orthorhombic NiPt<sub>14</sub>Sb (space group #65) by DFT (r2SCAN) → nearest neighbours (Ni–Pt) 2.68 Å, nearest neighbours (Pt–Sb) 2.69 Å, nearest neighbours (Pt–Pt) 2.71 Å
tetragonal VFe<sub>2</sub>Pt (space group #123) by DFT (r2SCAN) → unscreened plasma energy of free electrons 4.39 eV, least unscreened plasma energy over polarisations 4.09 eV, lowest plasmon 11.37 eV, sunlight absorbed by an opaque piece 39 %, daylight through a 10 nm film 10 %, width of hyperbolic range 0.00 eV